DFT results

Task: estimate the HSE result for AlAs(110) on top of InGaP₂(112) [zincblende (110)] (remark: not checked against measurements).
Answer: VBO (AlAs relative to InGaP₂) -0.15 eV and CBO (AlAs relative to InGaP₂) 0.04 eV

Q: What does r2SCAN+rVV10 with HSE06 band edges give for BaS(100) covered by NiAs(10-10) (remark: this method failed a lab check: a barrier's change between two metals on one substrate)?
A: The n-type SBH is 1.59 eV and the p-type SBH is 1.48 eV.